Simulation summary

r2SCAN meta-GGA run on Na3LiP2O7 in C2221 (remark: signs depend on the cell's orientation) finished: electronic part of the linear electro-optic coefficient r52 = 0.08 pm/V, electronic part of the linear electro-optic coefficient r41 = 0.08 pm/V, electronic part of the linear electro-optic coefficient r63 = 0.08 pm/V
r2SCAN meta-GGA run on Sc2S3 in Fddd, at a temperature of 600 K finished: lattice thermal conductivity = 2.6 W/mK, isotopically pure κ_ph = 2.6 W/mK, phonon thermal conductivity κ_ph in grains of size 100 nm = 2.0 W/mK, phononic thermal diffusivity = 1.4 mm²/s, ρc_v = 1.89 MJ/(m³ K), C_v-weighted anharmonic phonon linewidth as % of frequency = 2.9
r2SCAN+rVV10 run on La3AuGeSe7 in P63 finished: mean force-constant self-term for La = 101 N/m, mean force-constant self-term for Au = 91 N/m, mean force-constant self-term for Ge = 215 N/m, mean force-constant self-term for Se = 106 N/m
r2SCAN meta-GGA run on GdRe4Si2 in Pnnm finished: one-dimensional rms displacement of Gd atoms at 0 K = 0.031 angstrom, one-dimensional rms displacement of Re atoms at 0 K = 0.026 angstrom, one-dimensional rms displacement of Si atoms at 0 K = 0.043 angstrom
r2SCAN meta-GGA run on Tb3Cu3Sb4 in I-43d finished: Fröhlich polaron constant α of conduction electrons = 0.158, electron polaron stabilization energy = 2.4 meV, polaron mass for electrons = 0.25 m₀, Fröhlich polaron coupling constant for holes = 0.279, binding energy of the hole polaron = 4.2 meV, hole-polaron mass m_pol = 0.85 m₀
r2SCAN meta-GGA run on MgPt(BO3)2 in R-3 finished: Fröhlich polaron constant α of conduction electrons = 2.39, electron polaron stabilization energy = 208 meV, Fröhlich polaron coupling constant for holes = 2.05, binding energy of the hole polaron = 184 meV, hole-polaron mass m_pol = 3.8 m₀, average ħω_LO = 86 meV
HSE06 hybrid DFT run on marcasite-type OsTe2 finished: clamped-ion dielectric permittivity ε(∞) = 14.5, optical index n = 3.80, birefringence Δn = 0.405, below-bandgap Fresnel reflectance = 0.341, electronic part of the polarisability (α_el) = 13.6 Å³ per formula unit
r2SCAN meta-GGA run on TmCuS2 in Pnma, at a temperature of 300 K finished: lattice thermal conductivity along the a axis within a single 100 nm grain = 1.2 W/mK, b-axis lattice thermal conductivity of a single 100 nm grain = 1.9 W/mK, intragranular κ_lat along the c axis (grain size 100 nm) = 1.3 W/mK
r2SCAN with spin–orbit coupling run on AlPS4 in P-42c, hole carriers finished: absolute Seebeck coefficient S(T = 900 K) at doping level N = 1e+18 cm⁻³ = 745 μV K⁻¹, absolute Seebeck coefficient S(T = 900 K) at doping level N = 1e+19 cm⁻³ = 546 μV K⁻¹, absolute Seebeck coefficient S(T = 900 K) at doping level N = 1e+20 cm⁻³ = 350 μV K⁻¹, absolute Seebeck coefficient S(T = 900 K) at doping level N = 1e+21 cm⁻³ = 162 μV K⁻¹
r2SCAN+rVV10 run on AgZn2AlTe4 in I-42m, at a temperature of 300 K finished: lattice thermal conductivity = 4.5 W/mK, isotopically pure κ_ph = 4.5 W/mK, phonon thermal conductivity κ_ph in grains of size 100 nm = 2.1 W/mK, phononic thermal diffusivity = 3.3 mm²/s, ρc_v = 1.36 MJ/(m³ K), C_v-weighted anharmonic phonon linewidth as % of frequency = 1.4
r2SCAN meta-GGA run on CdBeSe2 in I-42d finished: c_V(298 K) = 0.318 J g⁻¹ K⁻¹
r2SCAN+rVV10 and r2SCAN run on BaSrMgSb2 in Cmc21 finished: C44 = 16.7 GPa, C55 = 28.1 GPa, C66 = 34.2 GPa
HSE06 with spin–orbit coupling run on Zn2In2S5 in R3m, holes finished: maximum PF/τ at room temperature = 6.9 ×10¹⁰ W/(m K² s), maximum PF/τ at 600 K = 14 ×10¹⁰ W/(m K² s), maximum PF/τ at 900 K = 20 ×10¹⁰ W/(m K² s)
r2SCAN meta-GGA run on Na2TiI6 in P21/c finished: Fröhlich α for holes = 2.2, Fröhlich coupling constant α_e = 2.7
r2SCAN+U run on KMnCl3·2H2O in P-1 finished: highest phonon frequency ω_max = 3591 cm⁻¹, highest zone-centre LO frequency = 3591 cm⁻¹, arithmetic mean of the phonon frequencies = 730 cm⁻¹, Debye temperature from the mean phonon frequency = 1401 K, width of the largest phonon bandgap = 1814 cm⁻¹, zero-point energy correction = 135.8 meV per atom
r2SCAN+rVV10 run on Cd2ZrF8·6H2O in C2/c finished: RMS atomic displacement (F, a axis, 298 K) = 0.128 angstrom, square root of the b-axis mean-square displacement of F at 298 K = 0.128 angstrom, root-mean-square displacement of fluorine along the c axis at 298 K = 0.150 angstrom